Simulation summary

| compound | space group | system | method | remark | result |
|---|---|---|---|---|---|
| gaseous ZnCl(OH) | - | name: chloro(hydroxo)zinc | G0W0@ωB97X-D3(BJ)//ωB97X-D3(BJ) | not checked against measurements | electron binding energy of occupied level 2, numbered downward from the highest with degenerate levels taken together 11.8 eV; electron binding energy of occupied level 3, numbered downward from the highest with degenerate levels taken together 12.1 eV; electron binding energy of occupied level 4, numbered downward from the highest with degenerate levels taken together 12.3 eV; electron binding energy of occupied level 5, numbered downward from the highest with degenerate levels taken together 13.4 eV; electron binding energy of occupied level 6, numbered downward from the highest with degenerate levels taken together 15.8 eV; electron binding energy of occupied level 7, numbered downward from the highest with degenerate levels taken together 18.5 eV |
| Ga vacancy near the SiO2/Al0.25Ga0.75N interface, polar faces | - | Al0.25Ga0.75N side of interface 1 (metal face (0001), against SiO2), 5.8 Å deep, coordinated by 4 N | HSE06 | one site in one model; not converged with the cell's size; an unsure charge correction; this method missed its lab check | Franck–Condon (vertical) charge transition level, -2 → -3, above the Al0.25Ga0.75N valence band edge 2.91 eV; lattice relaxation energy following the vertical -2 → -3 transition 0.76 eV; Franck–Condon (vertical) charge transition level, -3 → -2, above the Al0.25Ga0.75N valence band edge 1.55 eV; lattice relaxation energy following the vertical -3 → -2 transition 0.59 eV; total mass-weighted displacement, -2/-3 2.3 amu^½ Å |
| sphalerite-type ZnS with Cd occupying 25% of the cation sublattice | - | unstressed, disorder represented by a single Zn36Cd12S48 quasirandom cell | r2SCAN | not checked against measurements | a lattice parameter 5.509 Å |
| Al3Pd2 | P-3m1 | free-standing 1.25 nm diameter [0001] nanowire, 40-atom Al24Pd16 repeat unit | r2SCAN | - | N(E_F) 0.342 states/(eV atom) |
| monoclinic HfO2 | P21/c | Sc on Hf's site next to W on Hf's site, charge 0, spin 1/2, about C1 symmetry, nucleus: O with 1 W at 1.98 Å, 1 Hf at 2.06 Å and 1 Sc at 2.09 Å, 1.98 Å from the atom with the most spin | HSE06 | - | ¹⁷O A_iso 0.79 MHz; anisotropic ¹⁷O hyperfine coupling constant b (A∥ = a + 2b) -4.75 MHz; C_Q(¹⁷O) -2.78 MHz; quadrupolar asymmetry parameter η_Q 0.59; ∫(ρ↑ − ρ↓) dV over the atom's Voronoi cell 0.030 electrons; net p-electron spin within the atom's projector augmented-wave sphere 0.007 electrons |
| the reaction Ti(CH3)Cl3* → TiCl3* + CH3* on Si-terminated C54-TiSi2(111) precovered with 5.9 I per nm² | - | 1.36 nm² cell | rev-vdW-DF2 | this method missed its lab check on clean surfaces' barriers; an adsorbed state may be short-lived; the layer has a lower arrangement that the search missed; only an estimate, as no saddle converged | activation barrier relative to the adsorbed reactant 0.49 eV |
| amorphous phase of In-Ga-Zn-O with 1:4:1 cation stoichiometry | - | O vacancy holding two H (charge +2) | r2SCAN | not checked against measurements; a learned potential made the glass; with the core hole its sign may differ; some sites aren't minima in HSE06; some sites include a lasting rearrangement of the glass | 1σ dispersion of the initial-state O 1s binding energy shift among 9 sites, averaged per site over O within 4 Å of the defect excluding hydroxyls, relative to the same atoms without the defect 0.07 eV |
| dangling bond on a Ge atom bound to three Si atoms in the vicinity of the unstrained Si0.75Ge0.25(001)–SiO2 interface | - | 0.5 Å into the Si0.75Ge0.25 from interface 2, total charge +1, reaction: Ge-H + H in a bond of the channel → bare Ge + H2 | HISS | one path at one site in one model; may include a change elsewhere in the stack; the same calculation in HSE06 missed its lab check | relative TS energy (reference: neutral dangling bond alone + H2 gas + hole at E_v of Si0.75Ge0.25) 0.93 eV; product-state energy referenced to the neutral dangling bond alone, gaseous H2 and a hole at the valence band edge of Si0.75Ge0.25 0.12 eV |
| GaMe3 adsorbed on bare β-Si3N4(10-10) | - | non-dissociative adsorption, θ = 0.76 nm⁻² | r2SCAN+rVV10 | partly dissociated, with a bond stretched by over 18%; at best metastable, as a reacted form is lower in r2SCAN+rVV10 | energy cost of deforming the surface to its adsorbed geometry 0.77 eV; adsorbate strain energy (distortion/interaction analysis) 2.58 eV; interaction energy of adsorbate and substrate frozen in their adsorbed geometries -4.79 eV; non-local van der Waals contribution to the adsorption energy -0.29 eV |
| Si(100)-(2×1) slab fully F-capped at the dimers, one F per dimer atom | - | etch step (*Si)SiF3 + Br(g) → *Si• + SiBrF3(g) (Br• breaking the last Si-Si back bond; once the site has reacted with 2 F2), cell area 1.18 nm² | transition-state theory on rev-vdW-DF2//r2SCAN+rVV10 | r2SCAN+rVV10 missed its lab check on barriers; a barrierless path may exist; semilocal DFT tends to lower or remove radicals' barriers | common logarithm of the elementary-step rate constant in s⁻¹ at 25 °C, referenced to the adsorbed state 9.0; common logarithm of the elementary-step rate constant in s⁻¹ at 250 °C, referenced to the adsorbed state 10.4 |
| amorphous Ga2O3 | - | O atom (bonded to 3 Ga at 1.84 to 2.00 Å) (the 3rd highest in coupling of 3 such), defect-free, quenched sample 6 | r2SCAN | such values missed their lab check; a learned potential made the glass | nuclear quadrupole coupling constant C_Q of ¹⁷O 5.10 MHz; η_Q 0.46 |
| IrSi | Pnma | He trapped at a vacancy of Si | PBEsol on rescaled r2SCAN geometries | not checked against measurements | log₁₀ c_v for 50% He trapping at 100 °C (c_v in vacancies per host atom) -24.2; log₁₀ c_v for 50% He trapping at 400 °C (c_v in vacancies per host atom) -13.9; log₁₀ c_v for 50% He trapping at 800 °C (c_v in vacancies per host atom) -9.1 |
| Ti2AlC | P63/mmc | N trapped at a vacancy of Al, N next to 2 Al and 2 Ti, including the vacancy's formation, N taken from N2 gas, removed Al referred to the pure element | r2SCAN+rVV10 on rescaled r2SCAN geometries | not checked against measurements | energy of solution ΔE_sol (ZPE not included) 1.44 eV; ΔE_sol (with r2SCAN ZPE correction) 1.44 eV |
| Ti | P63/mmc | Fe migration by the vacancy mechanism, on Ti's site, paired with a vacancy of Ti | PBEsol on r2SCAN geometries | - | m_Fe at the TS 1.73 μB |
| interstitial H near the interface of amorphous Al2O3 on monolayer WSe2 | - | 0.4 Å into the monolayer WSe2 from interface 2, bonded to 1 O at charge +1, bonded to 1 Al at charge -1, Fermi level at the VBM of monolayer WSe2, against H2 molecules | HISS | one site in one model; its depth differs with its charge; not checked against measurements | formation energy, charge state -1 2.57 eV |
| a shorted capacitor of polar (Pca21) ZrO2 (001) between W(110) electrodes | - | 8 cation planes thick, bcc W strained to fit the film, abrupt single-domain model, polarization counted from cubic fluorite, with 1/2 O removed and 1/2 F added for each outermost cation at its top interface, polarized toward the top interface | PBEsol on r2SCAN+rVV10 geometries | not checked against measurements | out-of-plane electric field in the film (negative when opposite to the polarization) -0.2 MV/cm |
| bare tetragonal SrTiO3(001), SrO-ended | - | ordered monolayer of the thiol C12H26S (R-SH → RS* + H*, R = dodecyl, H* on a surface anion), 3.3 molecules per nm², 1 per cell | optB88-vdW on rev-vdW-DF2 geometries | this kind of calculation missed its lab check; such changes were mostly too negative | surface-dipole contribution to the work function change on coating (vacuum-level step, no band bending) 2.44 eV |
| alpha-quartz GeO2 | P3121 | Mg on Ge's site, net spin 1 μB at charge -1 and 0 μB at charge -2 | HISS | - | offset ΔQ of the potential energy curve minima for charge states -1 and -2 3.21 amu^½ Å; max. atomic displacement, -1/-2 0.26 Å |
| zinc-blende GaAs | F-43m | Ga on As's site next to N on As's site, charge -1, Cs symmetry, local vibrational mode: the 2nd highest of 3 | r2SCAN | the cell may be too small | mode kinetic energy fraction on the defect N 0.94; angle between ⟨110⟩ and the displacement of the defect N atom 1 ° |
| Hf-doped MgZnO2 (Pmc2₁) with 3.12% of the Mg sites replaced by Hf (6.6×10²⁰ cm⁻³) | - | neutral dopants arranged periodically in an ordered alloy, fixed undoped r2SCAN cell, without spin-orbit interaction | LAK on r2SCAN geometries | the same calculation in HSE06 missed its lab check | m*_opt (electrons) 0.504 m_e; bare plasma frequency ω_p 1.90 eV |
| near-interfacial V_O defect with one H atom added, a-HfO2 on a-SiO2, model #2 | - | in the amorphous HfO2, 1.0 Å away from interface 1 | r2SCAN | one site in one model; not checked against measurements | H binding energy relative to interstitial H 5.0 Å into a-HfO2, positive if bound, E_F at the CBM of a-HfO2 -0.78 eV |
| Pd_4 cluster on TiN(111) with O at 100% of the next-layer N sites | - | unreacted with the surface | r2SCAN+rVV10 | this method missed its lab check; an idealized termination | heaped or upright form energy, taken relative to the flat-lying form -1.08 eV |
| Ge | - | C-C pair (C_{Ge}–C_{Ge}), spin-polarized, total moment 0 μB at charge state 0 and 1 μB at charge state -1 | HSE06 | a lower electronic state was found; the pair isn't bound at some charges; such values missed their lab check | Franck–Condon shift d_FC in charge state 0, from the geometry of charge state -1 0.74 eV |
| La/V-codoped ZrO2 in the antipolar Pbca phase, 9.38 cation% La and 9.38 cation% V | - | unstressed, disorder represented by a single Zr26La3V3O64 quasirandom cell | r2SCAN+rVV10 | - | effective coordination number of oxygen 3.0; mean interatomic distance from O to its bonded neighbors 2.102 Å |